With detailed balance with unit sticking on RPBE//rev-vdW-DF2, we obtain for Al(CH3)I2 adsorbed on Al-terminated D023-ZrAl3(110) (remark: the same calculation in rev-vdW-DF2 missed its lab check on binding energies; some starts fell apart, so it may be short-lived) a log10(k_des/s⁻¹) at 200 °C of 7.8, a log10(k_des/s⁻¹) at 300 °C of 9.5 and a log10(k_des/s⁻¹) at 400 °C of 10.7.
With detailed balance with unit sticking on rev-vdW-DF2, we obtain for Rh(C2H4)2Cp adsorbed on Rh(100) (remark: this method missed its lab check on binding energies; an adsorbate's ring lies on the surface, and has nearly left its metal; some starts fell apart, so it may be short-lived) a log10(k_des/s⁻¹) at 200 °C of -19.1, a log10(k_des/s⁻¹) at 300 °C of -12.6 and a log10(k_des/s⁻¹) at 400 °C of -8.1.
With detailed balance with unit sticking on r²SCAN+rVV10//rev-vdW-DF2, we obtain for CH3NC(CH3)NCH2 adsorbed on the Al/Cu-terminated (001) surface of η2-CuAl, indexed with b < c < a (remark: the same calculation in rev-vdW-DF2 missed its lab check on binding energies) a log10(k_des/s⁻¹) at 200 °C of -19.9, a log10(k_des/s⁻¹) at 300 °C of -13.0 and a log10(k_des/s⁻¹) at 400 °C of -8.2.
With detailed balance with unit sticking on r²SCAN+rVV10//rev-vdW-DF2, we obtain for NiI2 adsorbate on Ni2Al3(10-11), Al-terminated (remark: the same calculation in rev-vdW-DF2 missed its lab check on binding energies) a log10(k_des/s⁻¹) at 200 °C of -40.6, a log10(k_des/s⁻¹) at 300 °C of -30.5 and a log10(k_des/s⁻¹) at 400 °C of -23.5.
Calculations on Al(C2H5)2(acac) adsorbed on Al-terminated NiAl(100) (acac: acetylacetonate) with detailed balance with unit sticking on rev-vdW-DF2 (remark: this method missed its lab check on binding energies) yield a log10(k_des/s⁻¹) at 200 °C of -13.7, a log10(k_des/s⁻¹) at 300 °C of -7.8 and a log10(k_des/s⁻¹) at 400 °C of -3.6.